Simulation summary

At the r²SCAN level, Ba2HfNb4O9 (P4/mmm) shows a bulk modulus B of 191 GPa. At the r²SCAN level, perovskite BaZrS3 (Pnma) shows a bulk modulus B of 76 GPa. At the r²SCAN level, Os3Zr8HfB12 (Pmm2) shows a bulk modulus B of 238 GPa. At the r²SCAN level, Ta3O2 (P4/mmm) shows a bulk modulus B of 236 GPa. At the r²SCAN level, rubidium metaphosphate (P1) shows a bulk modulus B of 24 GPa. At the r²SCAN level, Ni17La2 (R-3m) shows a bulk modulus B of 155 GPa. According to r²SCAN, MoWV2 (F-43m) has a bulk modulus B of 245 GPa. At the r²SCAN level, magnesium scandium sulfide (Cm) shows a bulk modulus B of 82 GPa.